Simulation summary

r2SCAN run on Na3Cd2TaO6 (C2/m) finished: magnetic moment = 0.0 μ_B/atom